DFT results

crystal, system, theory, remark, reaction energy of the ligand's uptake [eV]
"HfO₂(1̄11) (monoclinic, fluorinated surface, 18.3 F/nm²)", "reaction Hf(acac)* + F* + Sn(acac)2(g) → Hf(acac)2* + SnF(acac)(g) at a top Hf atom (originally bonded to 6 F; already out on the surface, 6.3 Å from its lattice site), in a rebuilt form of the surface, 1.31 nm² cell", RPBE//r²SCAN+rVV10, "not checked against measurements; the surface has many rebuilt forms, and lower ones may exist; the surface is metastable, as it has a lower form", -0.30